Calculated properties

Formula; Case; Functional; Length of the Ti–Br bond that is cleaved in the reaction [Å]; Ti-Br MBO (bond broken on reaction); Length of the Zn–C bond that is cleaved in the reaction [Å]; Zn-C MBO (bond broken on reaction); Ti–C separation for the bond created by the reaction [Å]; MBO(Ti–C) for the bond formed during the reaction
product complex for the gas-phase ligand-exchange reaction TiBr₄ + Zn(C₂H₅)₂ → Ti(C₂H₅)Br₃ + Zn(C₂H₅)Br; 2S+1 = 1; ωB97X-D3(BJ); 2.64; 0.61; 4.95; 0.00; 2.03; 1.14